Formula & Symmetry & Case & Theory & Remark & Result \\
\hline
Au$_3$Al$_2$ & Pnma, orthorhombic & - & PET-OMat-S (machine-learned potential) & - & B$_0$ 97 GPa \\
BaSiGe & P2/c, monoclinic & - & DFT-HSE06 & - & calculated bandgap 0.00 eV \\
W$_2$TiMoS$_8$ & Pmm2, orthorhombic & O incorporated on the S sublattice (next to 2 Mo and 1 W), 1 in 32 & HSE06+D3(BJ) & doubtful: it includes the strain energy of another functional's geometry & substitutional energy -0.56 eV \\
Hf$_5$NbAl$_2$C$_4$ & P3m1, trigonal & neutral C self-interstitial, 36-atom cell, from the pure elements & DFT-PBEsol & - & ΔE$_f$ 0.64 eV \\
2H-SnS$_2$ & P$\bar{3}$m1, trigonal & Ge incorporated on the Sn sublattice, 1 in 9 & MACE-MPA-0+D3(BJ) (machine-learned potential) & - & substitutional energy 0.75 eV \\
ZrSeTe & Cm, monoclinic & - & DFT (LDA) & - & density of states N(E) averaged over approximately E$_F$ ± 0.4 eV 0.272 states/eV per atom \\
Mn$_3$Ga$_4$ & R$\bar{3}$m, rhombohedral & - & DFT-HSE06 & - & total magnetic moment per atom 1.50 μB per atom \\
NiAu2Ag3Pd6In3 & Cm & - & DFT-PBEsol & - & calculated bandgap 0.00 eV \\
NaC & Immm & (010) surface, 10.8 Å film & SevenNet-0 (machine-learned potential) & - & surface energy γ 0.50 J m⁻² \\
In$_4$N$_3$As & P3m1, trigonal & neutral vacant N site (site 2 of 3), 32-atom cell & DFT-r2SCAN & - & average nearest-neighbor outward relaxation at the defect site -0.090 angstrom; greatest distance moved by any host atom 0.277 angstrom \\
Ti$_4$C$_2$AsP & P$\bar{6}$m2, hexagonal & - & DFT-r2SCAN & - & unit-cell parameter a 3.203 angstrom; unit-cell edge length c 11.65 angstrom \\
MgRuCoGe & F$\bar{4}$3m, cubic & neutral vacant Mg site, 32-atom cell, from the pure elements & PET-OMat-S (machine-learned potential) & - & ΔE$_f$ 1.56 eV \\
Ca5Si2Bi & Fmmm & neutral Ca-on-Bi antisite, 32-atom cell & DFT-r2SCAN & - & average nearest-neighbor outward relaxation at the defect site 0.099 angstrom; greatest distance moved by any host atom 0.149 angstrom \\
SnGe$_{11}$ & R3, rhombohedral & Sb incorporated on the Sn sublattice, 1 in 4 & PET-MAD-S 1.6 (machine-learned potential) & - & substitutional energy 0.38 eV \\
Ti4CuZn & P4/mmm & - & DFT-PBEsol & - & B$_0$ 129 GPa \\
ordered InP$_{0.25}$As$_{0.75}$ & Cm, monoclinic & (010)-oriented surface, 4.3 Å film & DFT-r2SCAN & - & mean distance to the closest neighbouring atom 2.547 angstrom; film thickness (nucleus to nucleus) 2.813 angstrom; minimum distance between any two atoms 2.489 angstrom \\
ordered Ge$_{0.8}$Si$_{0.2}$ & I4$_1$/amd, tetragonal & neutral vacant Si site, 50-atom cell, Si-rich & MACE-MPA-0 (machine-learned potential) & - & ΔE$_f$ 1.86 eV \\
ordered Sn$_{0.0625}$Ge$_{0.75}$Si$_{0.1875}$ & Pm, monoclinic & Al incorporated on the Ge sublattice (site 9 of 12), 1 in 24 & DFT-r2SCAN & - & unit-cell parameter a 6.977 angstrom; b-axis length 4.006 angstrom; unit-cell edge length c 13.38 angstrom; average distance from the impurity site to the 4 nearest atoms 2.446 angstrom; volumetric strain based on volume per atom 0.406 % \\
VTaO4 & P2/c & neutral O vacancy (next to 1 Ta and 2 V), 24-atom cell & DFT-r2SCAN & - & average nearest-neighbor outward relaxation at the defect site -0.027 angstrom; greatest distance moved by any host atom 0.100 angstrom \\
RuCu$_3$Zn$_4$ & P4/mmm, tetragonal & - & rev-vdW-DF2 & - & density of states N(E) averaged over approximately E$_F$ ± 0.4 eV 0.364 states/eV per atom \\
ScSbTe & Pnma, orthorhombic & (010)-oriented surface, 6.1 Å film & DFT-r2SCAN & - & mean distance to the closest neighbouring atom 2.970 angstrom; film thickness (nucleus to nucleus) 4.850 angstrom; minimum distance between any two atoms 2.946 angstrom \\
FePtCu$_3$ & Cm, monoclinic & - & PBEsol+DMFT & - & calculated bandgap 0.00 eV \\
MoMnGaC & P$\bar{3}$m1, trigonal & (11$\bar{2}$0)-oriented surface, 4.4 Å film & r2SCAN+rVV10 & - & electron work function 4.13 eV \\
Sn$_2$Si$_5$CGe$_6$ & P1, triclinic & neutral vacant Si site (site 5 of 5), 28-atom cell, from the pure elements & MACE-MPA-0 (machine-learned potential) & - & ΔE$_f$ 0.56 eV \\